Calculated properties

crystal & space group & system & functional & remark & result \\
\hline
HfTaRh$_{2}$ & P$\bar{1}$, No. 2 & - & MS0 & doubtful: the cell and its end members may not have kept one structure & energy of mixing from TaRh and HfRh in the P21/m structure 34.13 meV/atom \\
KLi2SeCl & I4mm & - & PET-OMAD-S (machine-learned potential) & - & formation energy -1.47 eV per atom \\
SbO2At & Cmcm & +2% biaxial strain in the (001) plane & r2SCAN+D3(BJ) & - & density of states within about 0.2 eV of the Fermi level 0.374 states/eV per atom; energy relative to the unstrained cell 9.475 meV/atom; mean in-plane stress, positive in tension 3.459 GPa \\
AgInSn & Pmc2$_{1}$, No. 26 & - & TM & - & density of states within about 0.4 eV of the Fermi level 0.387 states/eV per atom \\
BaCdAu$_{2}$Ga & I$\bar{4}$m2, No. 119 & - & GGA-PBEsol & - & volume 23.8 Å³ per atom \\
TiTaWAl & F-43m & - & SCAN & - & mean Fermi velocity 1.749 10⁵ m/s \\
MgGeN$_{2}$ & R$\bar{3}$m, No. 166 & - & PET-OMat-S+D3(BJ) (machine-learned potential) & - & lowest optical phonon at the zone centre (negative if imaginary) 215.6 cm⁻¹ \\
W$_{2}$CrFe & Fm$\bar{3}$m, No. 225 & lattice fixed to that of Ta$_{2}$CrFe & r²SCAN & - & magnetic moment 0.50 μB per atom \\